At the hybrid DFT (HSE06) level, a neutral Se vacancy in a sheet of Hf3Se2 (20-atom cell) shows a calculated ε(lowest unoccupied) − ε(highest occupied) of 0.000 eV.
At the hybrid DFT (HSE06) level, the point defect Te_{Se} (site 2 of 2) in Ag₂CdSnSSe₃ (Cm, monoclinic) (on 1 of 12 sublattice sites) shows a calculated ε(lowest unoccupied) − ε(highest occupied) of 0.745 eV.
According to M08-HX, the point defect P_{Se} in Al₂TeSe₄ (I4/m, tetragonal) (on 1 of 16 sublattice sites) has a calculated ε(lowest unoccupied) − ε(highest occupied) of 2.674 eV, a net spin magnetic moment per cell of 1 μB and a largest local spin magnetic moment μ_spin of 0.600 μB.
At the mBEEF level, the point defect Vac_{Cu}⁰ in CuSbSe (Pnma, orthorhombic) (supercell of 24 atoms) shows a calculated ε(lowest unoccupied) − ε(highest occupied) of 0.000 eV.
At the DFT (LDA) level, tetragonal copper cadmium germanium selenide shows a calculated ε(lowest unoccupied) − ε(highest occupied) of 0.000 eV.
At the hybrid DFT (HSE06) level, a neutral Pb vacancy (next to 4 S and 2 Se) in Pb3Sn2SSe4 (I4/mmm) (30-atom cell) shows a calculated ε(lowest unoccupied) − ε(highest occupied) of 0.000 eV.
According to PBE0, the point defect Hᵢ⁰ in NaSrVF₆ (P312, trigonal) (supercell of 27 atoms) has a calculated ε(lowest unoccupied) − ε(highest occupied) of 1.527 eV, a net spin magnetic moment per cell of 7 μB and a largest local spin magnetic moment μ_spin of 2.347 μB.
At the hybrid DFT (HSE06) level, the point defect Gd_{Sr} in cubic strontium titanium oxide (on 1 of 8 sublattice sites) shows a calculated ε(lowest unoccupied) − ε(highest occupied) of 0.000 eV and a largest local spin magnetic moment μ_spin of 6.846 μB.
At the r2SCAN-L level, IrGeP (Pmn2₁, orthorhombic) shows a calculated ε(lowest unoccupied) − ε(highest occupied) of 0.110 eV.
According to WC, a neutral Zn vacancy (next to 8 Ti and 6 Zn) in HfTi2Zn3 (P4/mmm) (24-atom cell) has a calculated ε(lowest unoccupied) − ε(highest occupied) of 0.000 eV.
At the DFT-PBEsol level, the point defect Ga_{Zn} (site 3 of 4) in Hg₃Zn₄Te₇ (Cm, monoclinic) (with 8.33% gallium) shows a calculated ε(lowest unoccupied) − ε(highest occupied) of 0.000 eV.
According to DFT-PBEsol, the point defect Pb_{In} in chalcopyrite copper indium ditelluride (on 1 of 8 sublattice sites) has a calculated ε(lowest unoccupied) − ε(highest occupied) of 0.000 eV.
At the DSH level, the point defect N_{O} in FrNbOBr₄ (C2, monoclinic) (on 1 of 5 sublattice sites) shows a calculated ε(lowest unoccupied) − ε(highest occupied) of 2.683 eV, a net spin magnetic moment per cell of 1 μB and a largest local spin magnetic moment μ_spin of 0.654 μB.
According to hybrid DFT (HSE06), the point defect P_{In}⁰ in ordered In₀.₂₅Ga₀.₇₅P₀.₅Sb₀.₅ (P4̄m2, tetragonal) (supercell of 32 atoms) has a calculated ε(lowest unoccupied) − ε(highest occupied) of 0.000 eV.
At the hybrid DFT (HSE06) level, the point defect Vac_{Te}⁰ in Pb₂CdSe₂Te (Immm, orthorhombic) (supercell of 30 atoms) shows a calculated ε(lowest unoccupied) − ε(highest occupied) of 0.000 eV.
According to hybrid DFT (HSE06), the point defect P_{Sb} in CdSnAsSb (I2₁2₁2₁, orthorhombic) (with 12.5% phosphorus) has a calculated ε(lowest unoccupied) − ε(highest occupied) of 0.152 eV.
According to DFT-PBEsol, the point defect S_{O} (2-fold site) in Ba₅Cr₅O₁₄ (P3̄m1, trigonal) (on 1 of 14 sublattice sites) (remark: not the ground state; doubtful: the cell isn't fully relaxed) has a calculated ε(lowest unoccupied) − ε(highest occupied) of 0.000 eV.
At the hybrid DFT (HSE06) level, a neutral As vacancy (site 2 of 2) in Ga4As3Sb (Pmm2) (32-atom cell) shows a calculated ε(lowest unoccupied) − ε(highest occupied) of 0.000 eV.
At the r2SCAN+D3(BJ) level, the point defect Vac_{Al}⁰ (next to 3 P and 1 Sb) in Ga₄Al₂P₃Sb₃ (P3m1, trigonal) (supercell of 36 atoms) shows a calculated ε(lowest unoccupied) − ε(highest occupied) of 0.000 eV.
At the DSH level, the point defect Cd_{Cu} in delafossite ScCuO₂ (R3̄m, rhombohedral) (on 1 of 7 sublattice sites) shows a calculated ε(lowest unoccupied) − ε(highest occupied) of 0.000 eV.
According to HLE16, diamond-cubic germanium (Fd3̄m, cubic) has a calculated ε(lowest unoccupied) − ε(highest occupied) of 0.000 eV.
According to hybrid DFT (HSE06), Sb substituting for S (site 1 of 3) in 6H-ZnS (P63mc) (1 in 24) (remark: doubtful: a missing or small moment may come from starting with too little spin, or none) has a calculated ε(lowest unoccupied) − ε(highest occupied) of 0.000 eV.
At the rVV10 level, a neutral S-on-Pt antisite (site 2 of 2) in HfSn2Pt2S10 (P3m1) (45-atom cell) shows a calculated ε(lowest unoccupied) − ε(highest occupied) of 0.192 eV.
According to hybrid DFT (HSE06), the point defect Bi_{Te} in ordered Mg₀.₂₅Cd₀.₇₅Se₀.₅Te₀.₅ (Cmm2, orthorhombic) (on 1 of 8 sublattice sites) has a calculated ε(lowest unoccupied) − ε(highest occupied) of 0.652 eV, a net spin magnetic moment per cell of 1 μB and a largest local spin magnetic moment μ_spin of 0.290 μB.
At the DFT (LDA) level, Ga substituting for Al in Rb6AlSb3 (P21/m) (1 in 4) shows a calculated ε(lowest unoccupied) − ε(highest occupied) of 0.150 eV.
At the optB88-vdW level, the point defect Cd_{Zn} in BaZnPb (P6₃/mmc, hexagonal) (on 1 of 8 sublattice sites) shows a calculated ε(lowest unoccupied) − ε(highest occupied) of 0.000 eV.
According to r2SCAN0, Bi₂Te (P3̄m1, trigonal) has a calculated ε(lowest unoccupied) − ε(highest occupied) of 0.069 eV.
At the hybrid DFT (HSE06) level, the point defect Au_{Sn} in dicalcium stannate (Pbam, orthorhombic) (on 1 of 4 sublattice sites) shows a calculated ε(lowest unoccupied) − ε(highest occupied) of 1.611 eV, a net spin magnetic moment per cell of 1 μB and a largest local spin magnetic moment μ_spin of 0.345 μB.
At the SCAN+rVV10 level, the point defect Ga_{Si} in CuInSiO₄ (Imma, orthorhombic) (on 1 of 6 sublattice sites) shows a calculated ε(lowest unoccupied) − ε(highest occupied) of 0.000 eV.
According to hybrid DFT (HSE06), the point defect Se_{Sb} (site 4 of 6) in In₂GaSb₃ (P3m1, trigonal) (on 1 of 18 sublattice sites) has a calculated ε(lowest unoccupied) − ε(highest occupied) of 0.000 eV.
At the r2SCAN+D3(BJ)-ATM level, the point defect As_{S} in ordered Mg₀.₂₅Cd₀.₅Hg₀.₂₅S (I4̄2m, tetragonal) (on 1 of 16 sublattice sites) shows a calculated ε(lowest unoccupied) − ε(highest occupied) of 0.000 eV.
At the rev-vdW-DF2 level, the point defect Al_{As} in Sb₂AsS₂ (C2/m, monoclinic) (on 1 of 6 sublattice sites) shows a calculated ε(lowest unoccupied) − ε(highest occupied) of 0.146 eV.